When Ba3Cd2As4 (C2/m) (r2SCAN-optimized geometry with lattice parameters b < c < a) is calculated with r2SCAN + Boltzmann transport with a constant mean free path (remark: not checked against measurements; without dispersion, so weakly bound layers or chains may lie too far apart; its Fermi surface is small, so slight doping could change this greatly; it has a gap, or nearly one, in some functional, so may be no metal), the orbital contribution to the transverse MR ratio (3-axis avg., B·λ = 100 T·nm) is 7.0 %, the orbital contribution to the transverse MR ratio (3-axis avg., B·λ = 1000 T·nm) is 170 %, the orbital contribution to the longitudinal magnetoresistance at Bλ = 100 T nm, averaged over x, y and z is 4.1 % and the orbital contribution to the longitudinal magnetoresistance at Bλ = 1000 T nm, averaged over x, y and z is 41 %. When the decomposition of surface-bound MoCl5 to surface-bound MoCl4 and Cl on Mo(110) already carrying 5.3 Cl adatoms per nm² (A = 1.12 nm²) is calculated with optB88-vdW//rev-vdW-DF2 (remark: the same calculation in rev-vdW-DF2 missed its lab check on clean surfaces' barriers; the layer rearranges into a higher form than its reference, and a lower one may exist; the barrier may be too low, as DFT didn't follow the whole path; the clean surface's value is doubtful), the TS energy shift, covered minus clean surface, gas-referenced is 2.06 eV. We ran PBE0-D3(BJ)//ωB97X-D3(BJ) on the gas-phase ion-pair formation e⁻ + FeCp(CO) → Fe(CO)⁺ + Cp⁻ + e⁻ (remark: not checked against measurements) and found that its thermodynamic threshold (T = 0 K) is 8.91 eV. We ran PBEsol on an isolated Cu adatom on Ru(0001) covered with 0.25 ML of N (remark: the same calculation in r2SCAN+rVV10 missed its lab check on metal adatoms; the added element's arrangement is assumed) and found that its adatom adsorption energy, E_ads = E(slab+atom) − E(slab) − E(atom) is -3.185 eV. We ran transition-state theory on HSE06-D3(BJ)//r2SCAN+rVV10 on the reaction O-H* + HfI4 → O-HfI3* + HI at a full inhibitor layer of bis(dimethylamino)dimethylsilane (bound by SiMe2(NMe2)2 + H* → SiC4H12N* + C2H7N; 2.1 per nm²) on amorphous SiO2 with 4.1 OH/nm² (1.45 nm² surface unit cell, gas-phase pressure of 10 Pa) (remark: not checked against measurements; one patch of a glass that a learned potential made; the slab has a lower form; with estimated vibrations) and found that its log10(r_net / s⁻¹) per site at 150 °C, competing reactions neglected is 2.5, its log10(r_net / s⁻¹) per site at 250 °C, competing reactions neglected is 1.7 and its log10(r_net / s⁻¹) per site at 350 °C, competing reactions neglected is 1.1. When a Zn atom (bonded to 4 O; 3.58 Å from the defect) at an O vacancy (charge +2; the missing O was bonded to 3 In and 1 Zn; nearest metals In at 2.3 Å, Zn at 2.5 Å, In at 2.7 Å, In at 3.2 Å and In at 3.3 Å) in amorphous ternary oxide containing indium and zinc in a mole ratio of 1 to 2 is calculated with LAK on r2SCAN geometries (remark: such values missed their lab check; a learned potential made the glass; the sign means little, as η is near 1), the ⁶⁷Zn quadrupole coupling constant (C_Q) is -24.3 MHz. We ran r2SCAN + Boltzmann transport with a constant mean free path on NbSn2 (Fddd) (relaxed using the r2SCAN functional, a the shortest axis and c the longest) (remark: not checked against measurements) and found that its orbital contribution to the transverse MR ratio (3-axis avg., B·λ = 100 T·nm) is 4.6 %, its orbital contribution to the transverse MR ratio (3-axis avg., B·λ = 1000 T·nm) is 95 %, its orbital contribution to the longitudinal magnetoresistance at Bλ = 100 T nm, averaged over x, y and z is 1.8 % and its orbital contribution to the longitudinal magnetoresistance at Bλ = 1000 T nm, averaged over x, y and z is 25 %. We ran RPBE//rev-vdW-DF2 on the reaction dmap* → CH3N(CH3)CHCH(CH3)O* + H* on Ni/Si-terminated NiSi(111) (dmap: 1-dimethylamino-2-propoxide) (remark: not checked against measurements) and found that its reaction energy E_rxn, non-interacting separate adsorbates is -0.10 eV. We ran LAK on r2SCAN geometries on P-doped SiGe (F-43m, 3.7×10²⁰ cm⁻³, 1.56% of Si sites substituted) (ordered alloy phase, periodic dopants in the neutral charge state, undoped r2SCAN lattice vectors, spin-orbit effects omitted) (remark: not checked against measurements) and found that its penetration of the Fermi level into the conduction band is 0.130 eV. We ran ωB97M-V//r2SCAN+rVV10 on NO adsorbate on a clean InP(110) substrate (adsorbed without dissociation, 0.68/nm²) (remark: the same calculation in r2SCAN+rVV10 missed its lab check; a bond of the surface opens) and found that its adsorbate binding energy Eb (more negative = stronger binding) is -0.19 eV. When Ge on Ga's site next to Li on Ga's site in wurtzite GaN (P63mc) (charge -1, Cs symmetry, local vibrational mode: the 8th highest of 8, in a phonon gap) is calculated with r²SCAN (remark: its lab check passed, but had no case like this), the isotope shift Δω of the harmonic mode frequency for the ⁶Li defect relative to the ⁷Li defect is 8.6 cm⁻¹ and the harmonic wavenumber shift Δν for ¹⁵N-for-¹⁴N substitution at one nitrogen atom 2.02 Å from the defect's lithium is -3.3 cm⁻¹. We ran B2GP-PLYP-D3(BJ)//ωB97X-D3(BJ) on gaseous RhOI2 (name: diiodooxorhodium) (remark: not checked against measurements; spin-contaminated; probably a little low, as the bonds to iodine come out too short) and found that its vertical electron detachment energy of the anion is 4.16 eV. When FeO⁺ formation from gaseous FeOCl⁺ by neutral loss of Cl is calculated with ωB97M-V//ωB97X-D3(BJ) (remark: not checked against measurements; the double hybrid and the other functionals disagree), the dissociation energy at 0 K is 2.11 eV. We ran LAK on r2SCAN geometries on a Zn atom (bonded to 4 O at 1.99 to 2.03 Å) in InGaZnO4 in a low-density amorphous state at 5.24 g/cm³ (sample 7, generated by quenching, no defect introduced) (remark: such values missed their lab check; a learned potential made the glass) and found that its ⁶⁷Zn quadrupole coupling constant (C_Q) is -19.5 MHz. When a free-standing 2.24 nm thick (110) film of W (Im-3m) (10 atomic layers) is calculated with r²SCAN, the geometry-optimised interlayer separation (layers 1 and 2 from the top) is 2.163 angstrom, the geometry-optimised interlayer separation (layers 2 and 3 from the top) is 2.253 angstrom and the geometry-optimised interlayer separation (layers 3 and 4 from the top) is 2.243 angstrom. When the reaction Ge2H6 → GeH2(GeH3)* + H* (opening one of the surface's Si-Ge bonds) on Si0.5Ge0.5(100)-(2×1), with one H on each dimer atom (1.22 nm² cell, gas at 10 Pa) is calculated with transition-state theory on optB88-vdW//r2SCAN+rVV10 (remark: r2SCAN+rVV10 missed its lab check on sticking probabilities; one random arrangement of the alloy; with estimated vibrations), the log10(r_net / s⁻¹) per site at 150 °C, competing reactions neglected is -15.8, the log10(r_net / s⁻¹) per site at 250 °C, competing reactions neglected is -12.6, the log10(r_net / s⁻¹) per site at 350 °C, competing reactions neglected is -10.4 and the log10(r_net / s⁻¹) per site at 450 °C, competing reactions neglected is -8.8. We ran transition-state theory on r2SCAN+rVV10 on (dimethylamino)trimethylsilane adsorbed on amorphous Al2O3 with no terminating surface groups (1.11 nm² surface unit cell, gas-phase pressure of 10 Pa) (remark: one patch of a glass that a learned potential made) and found that its log10(equilibrium coverage) of the molecularly adsorbed species at 250 °C, as a fraction of sites and with reactions neglected is 0.0. We ran LDA on charge-compensated Ca-doped tetragonal HfO2 (P42/nmc) with Ca on 3.12% of cation sites and vacancies on 1.56% of O sites (epitaxially strained to the (111) plane of the polar phase at -2% biaxial strain, in its own lowest-energy orientation, single Hf31CaO63 SQS) (remark: the same calculation in r2SCAN+rVV10 missed its lab check; the tetragonal cell is distorted, and is tetragonal only on average; functionals disagree widely) and found that its mean static k value at fixed strain is 31.3, its static relative permittivity perpendicular to the film plane, strain held fixed, 4-fold axis inclined about 55° to the normal is 35.2, its ε_min^S (static, smallest principal value) is 17.2, its second-largest principal static permittivity at constant strain is 31.4 and its largest principal static dielectric constant at fixed strain is 45.4. We ran ωB97M-V//ωB97X-D3(BJ) on dissociative electron capture by gaseous MgH(NH2) to form the MgH⁻ anion and neutral NH2 (remark: not checked against measurements) and found that its thermodynamic threshold (T = 0 K) is 2.84 eV. We ran r²SCAN on a Ti atom (bonded to 1 C at 2.06 Å, 1 O at 2.42 Å, 2 Al at 2.65 to 2.85 Å and 1 Hf at 2.84 Å; in the electrode's outer plane) in a stack of amorphous HfO2 film with Ti3AlC(001) top and bottom electrodes (remark: one small model of the interface; the stack's own moments are left out) and found that its Ti Bader charge (ground state) is 0.93 e. When the ligand transfer F* + SiBr4 → Br* + SiFBr3, which hands Br to a top La atom (originally bonded to 9 F) on LaF3(0001) (1.33 nm² cell) is calculated with transition-state theory on ωB97M-V//r2SCAN+rVV10 (remark: r2SCAN+rVV10 missed its lab check on barriers), the log10(rate/s⁻¹) per free site, from the gas at 1 Torr and 250 °C is 4.0, the log10(rate/s⁻¹) per free site, from the gas at 1 Torr and 350 °C is 3.5, the log10 of the kinetic constant in s⁻¹ for the adsorbed molecule passing over the barrier at 150 °C is 9.0, the log10 of the kinetic constant in s⁻¹ for the adsorbed molecule passing over the barrier at 250 °C is 9.7 and the log10 of the kinetic constant in s⁻¹ for the adsorbed molecule passing over the barrier at 350 °C is 10.1. We ran ωB97M-V/SMD//B3LYP-D4 on silicon oxidation by aqueous H2O2 in the cluster approximation (Si-Si bond of Si(OH)3-SiH3) (6 additional explicit water molecules, 1 M etchant, stepwise oxidation) (remark: this method missed its lab check) and found that its Gibbs free energy barrier at 25 °C (largest rise from the reactants or any preceding minimum) is 94.5 kJ mol⁻¹, its base-10 logarithm of the per-bond Eyring rate in s⁻¹ at 25 °C and an etchant concentration of 1 mol L⁻¹ is -3.8 and its base-10 logarithm of the second-order rate constant per bond in L/(mol·s) from the Eyring equation at 25 °C and infinite dilution is -3.8. We ran HSE06+rVV10 on r2SCAN+rVV10 geometries on one Au atom on free-standing monolayer InSe with one Se vacancy in the upper face (remark: not checked against measurements) and found that its energy barrier for penetration through the sheet from above, measured from the landing site is 2.15 eV and its out-of-plane diffusion barrier across the sheet from the bottom side, from the landing site is 0.08 eV. When [Ru(NH3)3(OH)(H2O)2]⁺(aq) (singlet state, octahedral geometry) is calculated with ωB97M-V/SMD//B3LYP-D4 with no outer waters, the HOMO energy is -7.185 eV, the energy of the lowest unoccupied molecular orbital (which may be diffuse) is 0.587 eV, the implicit-solvent free energy of solvation is -307.2 kJ mol⁻¹ and the dipole moment about the center of mass is 9.62 D.